At the r2SCAN molecular dynamics level, the recoil ejection of N from the surface of initially clean Mo(100) with 7.6 N atoms added per nm² (0.79 nm² slab at 0 K, N launched at 7.563 eV along the outward normal from 0.03 Å below the top atom, 4 bonds to substrate Mo, single run) shows a maximum restoring force on the N atom of 4.61 eV/Å, an outward z-displacement of N at max. force of 1.24 Å, an emission angle with respect to the normal at the moment the nitrogen escapes the surface of 31 deg, an E_kin,∥(N) on clearing the surface of 0.10 eV, a kinetic energy E_k of the slab as the nitrogen atom comes free of the surface of 0.32 eV and a maximum substrate atom displacement at the moment of N escape of 0.22 Å.
According to r2SCAN+rVV10, the reaction SiH2Cl2(g) → SiH2Cl* + Cl* (dissociative adsorption) at the two atoms of one dimer (bare Si and bare Si) on 3C-SiC(001) (2×1), H-covered apart from the site (1.52 nm² surface cell) has a zero-point energy correction to the adsorption energy before reaction of 0.03 eV and a ZPE(product) − ZPE(separated reactants) of 0.06 eV.
At the r²SCAN level, an O atom (bonded to 1 Ga and 3 Zn; 3.02 Å from the defect) at interstitial H (charge +1; as a hydroxyl; nearest metals Zn at 2.6 Å, Ga at 2.8 Å, In at 2.8 Å, In at 2.8 Å and Ga at 2.9 Å) in amorphous In-Ga-Zn oxide (In:Ga:Zn = 2:1:3) (remark: such values missed their lab check; a learned potential made the glass; includes a lasting rearrangement of the glass) shows a NQCC C_Q for ¹⁷O of -1.81 MHz and an asymmetry η_Q of the quadrupole coupling tensor of 0.52.
According to r2SCAN+rVV10, the band of the C-H stretch of CH3 bonded to N (the lower in wavenumber of 2 such; 3 modes per cell) at the reacting site after the step N-H* + Hf(NMe2)4 → N-Hf(NMe2)3* + HNMe2 on β-Si3N4(10-10) with 4.5 NH2 and 4.5 NH per nm² (1.3 nm² cell) (remark: such values missed their lab check in r2SCAN+rVV10; the product may have lower forms) has an intensity-weighted average harmonic wavenumber of 2890 1/cm, an anharmonicity-corrected wavenumber (Morse model) of 2753 1/cm and a harmonic frequency with H replaced by D of 2086 1/cm.